Calculated properties

r2SCAN predicts that Ge_Al in Hf6PtAl2 (P-62m, no. 189) (1 in 6) has an a of 7.886 angstrom, a c of 3.351 angstrom, a ⟨dNN⟩ (dopant site, 9-fold coordination) of 2.901 angstrom and a change in cell volume per atom of -0.425 %.
PBEsol+DMFT gives Ru_Ir in NaBaIrH6 (F-43m, no. 216) (1 in 4) a maximum dynamically screened moment of a d shell in the paramagnetic state of 1.036 Bohr magnetons and a highest instantaneous on-site magnetic moment of the d electrons of 1.481 Bohr magnetons.